Calculated properties

Within DFT-HSE06, a (10-10)-oriented surface of Cu11Al in P-62m, hexagonal (11.4 Å film) is found to have a WF of 4.29 eV. Ti incorporated on the Sc sublattice (next to 2 C and 1 N) in Sc4CNSe2 in P2/m, monoclinic (1 in 16) was studied in DFT-r2SCAN, where its substitutional energy equals 0.87 eV. Within DFT-HSE06, a (110)-oriented surface of Mg3La4Ge in P4/mmm, tetragonal (11.1 Å film) is found to have a D(E) averaged from about 0.2 eV below to about 0.2 eV above E_F of 0.626 states/eV per atom. Within DFT-r2SCAN, a (010)-oriented surface of V4Pd in Fmmm, orthorhombic (6.4 Å film) is found to have a mean nearest-neighbour distance of 2.520 angstrom, a vertical distance between the film's topmost and bottommost nuclei of 4.396 angstrom and a shortest interatomic contact of 2.465 angstrom. Within PET-OMat-S (machine-learned potential), Mg6AuBi2 in P-62m, hexagonal is found to have an elastic stiffness constant C44 of 14.44 GPa, a ν_H of 0.341, an isotropic aggregate V_P of 3.363 km s⁻¹, a shear sound speed (polycrystalline) of 1.653 km s⁻¹ and an elastic Debye temperature θ_D of 191.5 K. A (001) thin film of MgZnO2 (about 12 Å thick ({110} on the underlying cubic axes), with Cd for the outermost Zn) was studied in DFT-PBEsol, where its theoretical band gap E_g equals 0.49 eV. Within DFT-HSE06, Rh incorporated on the Li sublattice in ferroelectric lithium metatantalate (1 in 8) is found to have a theoretical maximum gap around the Fermi energy of 2.522 eV, a theoretical occupied-unoccupied gap of 2.522 eV, a M_tot per cell of 2 μ_B and a max. atomic spin moment m_s of 1.673 μ_B. Experimentally, undoped LiTaO3 (R3c) has a band gap of 4.6 eV. Within DFT-HSE06, Nb incorporated on the Bi sublattice (site 2 of 2) in GeBi4Te7 in P-3m1, trigonal (1 in 12) (remark: doubtful: it includes the strain energy of another functional's geometry) is found to have a substitutional energy of 0.15 eV. Within DFT-HSE06, vanadium incorporated on the Zr sublattice in Zr2PdAl3 in R-3m, rhombohedral (1 in 8) is found to have a D(E) averaged from about 0.4 eV below to about 0.4 eV above E_F of 0.470 states/eV per atom, a spin polarization near the Fermi level of -6.06 %, a M_tot per cell of 3.589 μ_B and a max. atomic spin moment m_s of 2.804 μ_B. Within MACE-MPA-0 (machine-learned potential), a (110)-oriented surface of Ti4FeZn in P4/mmm, tetragonal (8.3 Å film) is found to have a γ_surf of 1.74 J/m2. Ca substituting for Sr in SrAuSi in P-3m1 (1 in 18) was studied in DFT-PBEsol, where its substitutional energy equals 0.04 eV. Within rev-vdW-DF2, an ultrathin sheet of SnZnSSe in R3m, rhombohedral (3 layers) is found to have a CBM effective mass of 0.46 m_0. Within WC, magnesium boronitride (Mg3BN3) in P63/mmc, hexagonal is found to have a theoretical maximum gap around the Fermi energy of 1.313 eV and a theoretical occupied-unoccupied gap of 1.313 eV. Within rVV10, a neutral S-on-Se antisite (site 7 of 7) in Ti2Sn2SSe7 in P3m1 (36-atom cell) is found to have a D(E) averaged from about 0.4 eV below to about 0.4 eV above E_F of 0.385 states/eV per atom. Within MS-B86bl, Na substituting for Ca (14-fold site) in Ca2PdAu3In2 in P3m1 (1 in 8) is found to have a D(E) averaged from about 0.4 eV below to about 0.4 eV above E_F of 0.425 states/eV per atom. The neutral Ge self-interstitial in SnGeSeTe in P3m1, trigonal (48-atom cell, from the pure elements) was studied in PET-MAD-S 1.6 (machine-learned potential) (remark: doubtful: the cells may differ in a second way, such as a distortion that only some of them made, so their differences needn't come from the stated change), where its defect formation energy equals 1.92 eV. Ga incorporated on the Mo sublattice in alpha-molybdenum diboride (1 in 8) was studied in DFT-r2SCAN, where its D(E) averaged from about 0.4 eV below to about 0.4 eV above E_F equals 0.445 states/eV per atom. A sheet of Ni5AsTe2 in I4/mmm (1 layer) was studied in HSE06+D3(BJ) (remark: doubtful), where its WF equals 4.45 eV. Within DFT (LDA), Ti2IrSi2 in P4/mbm, tetragonal is found to have a theoretical band gap E_g of 0.00 eV. Within r2SCAN+rVV10, a (110)-oriented surface of WRu3CoSi5 in P4mm, tetragonal (6.2 Å film) is found to have a γ_surf of 1.79 J/m2. Ba2In5Al2Ga in P-4m2, tetragonal was studied in DFT-r2SCAN, where its cell volume per atom equals 27.4 Å3/atom. Nb incorporated on the W sublattice in WMn2Si in Fm-3m, cubic (1 in 8) was studied in DFT-r2SCAN, where its lattice constant a equals 5.760 angstrom, its ⟨d⟩ from the doped site to its 8 NNs equals 2.522 angstrom and its change in cell volume per atom equals 0.565 %. Within DFT-r2SCAN, the (11-20) surface of TiNb2Ru3 in P-3m1 (4.4 Å film) is found to have a γ_surf of 2.13 J/m2. Ag2Cu4As2Se3S5 in Cm was studied in MACE-MPA-0 (machine-learned potential), where its Voigt–Reuss–Hill shear modulus equals 16.44 GPa, its isotropic Young's modulus in the Voigt–Reuss–Hill (VRH) scheme equals 44.76 GPa, its maximum phonon frequency at Γ (simulation cell) equals 290.3 cm-1, its ΔH_mix relative to AgCu2AsS4 (I-42m) and AgCu2AsSe4 (I-42m) equals 2.731 meV atom⁻¹, its ν_H equals 0.362 and its isotropic aggregate V_P equals 3.906 km s⁻¹. Te incorporated on the Bi sublattice (site 3 of 3) in Y4SbBi3 in P2/c, monoclinic (8.33% Te) was studied in DFT-HSE06 (remark: doubtful), where its D(E) averaged from about 0.4 eV below to about 0.4 eV above E_F equals 0.145 states/eV per atom. Within DFT-PBEsol, triclinic cupric tungstate (remark: not the ground state) is found to have a total magnetic moment per atom of 0.16 μ_B/atom. Within vdW-DF, S incorporated on the O sublattice (site 1 of 3) in MgLa2HfO6 in P21/c, monoclinic (1 in 24) (remark: doubtful: it includes the strain energy of another functional's geometry) is found to have a substitutional energy of 3.92 eV. Within DFT-HSE06, MgNbRuAl in F-43m, cubic (remark: doubtful) is found to have a directionally averaged hole effective mass (harmonic mean) of 0.533 m_0. Se incorporated on the Sb sublattice (site 2 of 3) in In4Ga3Sb7 in R3, rhombohedral (1 in 14) was studied in DFT-HSE06, where its theoretical occupied-unoccupied gap equals 0.000 eV. Within rVV10, Ga6Te3SeS2 in Cm, monoclinic is found to have a directionally averaged hole effective mass (harmonic mean) of 0.277 m_0, a Voigt–Reuss–Hill shear modulus of 13.89 GPa, an isotropic Young's modulus in the Voigt–Reuss–Hill (VRH) scheme of 35.15 GPa and a ν_H of 0.265. Zr3Zn4Se in I4/mcm, tetragonal was studied in DFT-r2SCAN, where its D(E) averaged from about 0.4 eV below to about 0.4 eV above E_F equals 0.475 states/eV per atom. Within r2SCAN+SOC, Mo incorporated on the Hf sublattice in Sc4Hf3TaN8 in R-3m, rhombohedral (1 in 6) (remark: doubtful: it includes the strain energy of another functional's geometry) is found to have a substitutional energy of 2.92 eV.